Calculated properties

| Compound | Space group | Theory | Remark | Electron effective mass [electron masses] |
|---|---|---|---|---|
| MgAl2Se4 | I-42m | r2SCAN+D4 | - | 0.22 |
| RbIBr2 | P63/mmc | SCAN | - | 0.90 |
| CsRb3TeSe | I212121 | N12 | - | 0.32 |
| Rb2BeO2 | I4/mmm | PBEsol | - | 0.43 |
| Al3GaS3Se3 | R3 | HLE16 | - | 0.15 |
| Be2SbN3 | Cmc21 | LDA | - | 0.31 |
| CsRbZnTe | F-43m | r2SCAN | - | 0.38 |
| ZnTl2SiSe4 | I-42m | GLLB-SC | - | 0.35 |
| Tl2AgIrCl6 | P-3m1 | PBEsol | - | 1.01 |
| HfGe3Si2N8 | R3m | AK13 | - | 0.45 |
| FrKBrCl | P2/m | r2SCAN | - | 0.39 |
| LaHTeSe | Pm | r2SCAN+D3(BJ) | - | 1.16 |
| Sr2CaB2O6 | C2/m | r2SCAN+D4 | - | 0.60 |
| TiSn3C4 | R3m | PBEsol | doubtful | 0.59 |
| BaGa2O4 | Fd-3m | r2SCAN+D4 | - | 0.30 |
| BaBi2O6 | P-31m | PBEsol | - | 0.44 |